ordered Mg0.75Cd0.25Te (space group P-43m, no. 215), niobium replacing magnesium (Nb_Mg), an ordered alloy; HSE06; minimum Nb–Te interatomic distance in charge state +2 2.69 Å; off-center distance of the Nb dopant, charge state +2 0.01 Å; minimum Nb–Te interatomic distance in charge state +1 2.75 Å; off-center distance of the Nb dopant, charge state +1 0.01 Å; minimum Nb–Te interatomic distance in charge state 0 2.80 Å; off-center distance of the Nb dopant, charge state 0 0.15 Å